Task: estimate the DFT (PBEsol) result for the (001) surface of Mg5MnPt6 (space group Immm) (12.4 Å film) (remark: doubtful).
Answer: D(E) averaged from about 0.2 eV below to about 0.2 eV above EF 0.386 states/eV per atom and spin polarisation near the Fermi level -10.24 %

Task: estimate the DFT (r2SCAN) result for a Ni1 Ru1 Sc2(110) slab (space group P4/mmm) (13.5 Å film).
Answer: D(E) averaged from about 0.2 eV below to about 0.2 eV above EF 0.540 states/eV per atom

Q: What does rVV10 give for Se6 Ti2 Zr1 (space group C2/m)?
A: The D(E) averaged from about 0.2 eV below to about 0.2 eV above EF is 0.230 states/eV per atom.

Q: What does DFT (LDA) give for the (11-20) surface of YRhAl4Ge2 (space group R-3m) (10.2 Å film) (remark: doubtful)?
A: The D(E) averaged from about 0.2 eV below to about 0.2 eV above EF is 0.342 states/eV per atom.

Task: estimate the DFT (r2SCAN) result for Hf2AlN (space group R-3m).
Answer: D(E) averaged from about 0.2 eV below to about 0.2 eV above EF 0.327 states/eV per atom and mean Fermi velocity ⟨vF⟩ 5.416 10⁵ m/s

Q: What does DFT (PBEsol) give for WMn2Si (space group Fm-3m) (remark: doubtful)?
A: The D(E) averaged from about 0.2 eV below to about 0.2 eV above EF is 0.405 states/eV per atom.

Q: What does hybrid DFT (HSE06) give for the (110) surface of Ta3Mo3C4 (space group P4mm) (6.6 Å film)?
A: The D(E) averaged from about 0.2 eV below to about 0.2 eV above EF is 0.350 states/eV per atom.

Task: estimate the hybrid DFT (HSE06) result for an Al1 Cu1 Nb1 Ni1(110) slab (space group F-43m) (6.3 Å film).
Answer: D(E) averaged from about 0.2 eV below to about 0.2 eV above EF 0.404 states/eV per atom

Q: What does TM give for the (101) surface of YB4 (space group P4/mbm) (3.5 Å film)?
A: The D(E) averaged from about 0.2 eV below to about 0.2 eV above EF is 0.375 states/eV per atom.

Q: What does DFT (r2SCAN) give for an Ag1 Cu1 Ni1 Sn1(010) slab (space group P2_1/m) (4.3 Å film)?
A: The D(E) averaged from about 0.2 eV below to about 0.2 eV above EF is 0.606 states/eV per atom.

Q: What does HSEsol give for the (010) surface of Mg2PtPd3 (space group Cmmm) (12.1 Å film) (remark: doubtful)?
A: The D(E) averaged from about 0.2 eV below to about 0.2 eV above EF is 0.305 states/eV per atom.

Q: What does vdW-DF-C09 give for the (100) surface of Sc4CNO2 (space group I4/mmm) (6.7 Å film)?
A: The D(E) averaged from about 0.2 eV below to about 0.2 eV above EF is 0.210 states/eV per atom.

Task: estimate the r2SCAN+SOC result for a Ru1 V3(001) slab (space group Cmcm) (10.4 Å film).
Answer: D(E) averaged from about 0.2 eV below to about 0.2 eV above EF 0.902 states/eV per atom

Q: What does r2SCAN+SOC give for an Ir1 Pd3(100) slab (space group I4/mmm) (7.8 Å film)?
A: The D(E) averaged from about 0.2 eV below to about 0.2 eV above EF is 1.328 states/eV per atom.

Q: What does DFT (PBEsol) give for an Al2 Pt5 Y1(100) slab (space group I4/mmm) (10.2 Å film)?
A: The D(E) averaged from about 0.2 eV below to about 0.2 eV above EF is 0.402 states/eV per atom.

Task: estimate the hybrid DFT (HSE06) result for a C1 Ga1 Nb2(11-20) slab (space group R-3m) (7.8 Å film).
Answer: D(E) averaged from about 0.2 eV below to about 0.2 eV above EF 0.504 states/eV per atom